First-principles data

1. (010)-oriented orthorhombic TaNb3C2 surface (Pmn21), film thickness 10.9 Å: PET-OMat-S (machine-learned potential) surface energy σ 2.77 J/m²
2. (001)-oriented orthorhombic Sc2SbS surface (Pnma), film thickness 13.1 Å: PET-MAD-S 1.6 (machine-learned potential) surface energy σ 1.44 J/m²
3. (100)-oriented tetragonal Ir2Rh surface (I4/mmm), film thickness 4.0 Å: LDA surface energy σ 3.78 J/m²
4. (100)-oriented orthorhombic TaIr5 surface (Cmmm), film thickness 3.9 Å: PBEsol surface energy σ 3.44 J/m²
5. (001)-oriented cubic CdO surface (Pm-3n), film thickness 11.4 Å: PBEsol surface energy σ 0.85 J/m² [experiment: CdO (Fm-3m): mean surface energy = 0.5 J/m² (rough surface enthalpy from heat of dissolution of powder, heat of solution calorimetry)]
6. (11-20)-oriented wurtzite MgS surface (P63mc), film thickness 10.1 Å: HSE06 surface energy σ 0.59 J/m²
7. (010)-oriented orthorhombic Sn2Si3C4Ge surface (Imm2), film thickness 5.1 Å: HSE06 (remark: doubtful: it includes the strain energy of another functional's geometry) surface energy σ 1.52 J/m²
8. (11-20)-oriented trigonal CaScPt2Ga2 surface (P-3m1), film thickness 4.4 Å: PET-OMAD-S (machine-learned potential) surface energy σ 1.28 J/m²
9. (100)-oriented orthorhombic LiEuO2 surface (Pnma), film thickness 16.9 Å: r2SCAN surface energy σ 1.18 J/m²
10. TiTaMoRh (F-43m), (110) surface, 6.6 Å film: PBEsol surface energy σ 2.83 J/m²
11. Pd3ZnIn2 (P4/mmm), (101) surface, 6.0 Å film: r2SCAN surface energy σ 1.29 J/m²
12. (111)-oriented vacancy-ordered double perovskite Rb2ZrCl6 surface, film thickness 5.8 Å: LDA (remark: doubtful: it includes the strain energy of another functional's geometry) surface energy σ 0.16 J/m²
13. (11-20)-oriented trigonal In2Ga2P3As surface (P3m1), film thickness 4.0 Å: PET-OMAD-S (machine-learned potential) surface energy σ 0.53 J/m²
14. (100)-oriented tetragonal PtAg3 surface (I4/mmm), film thickness 4.0 Å: WC (remark: doubtful: it includes the strain energy of another functional's geometry) surface energy σ 1.44 J/m²
15. (110)-oriented monoclinic Sr8RhAu2 surface (C2/m), film thickness 7.6 Å: PBEsol surface energy σ 0.49 J/m²
16. (001)-oriented monoclinic AuAg6Zn2 surface (C2/m), film thickness 9.5 Å: LDA (remark: doubtful: it includes the strain energy of another functional's geometry) surface energy σ 1.44 J/m²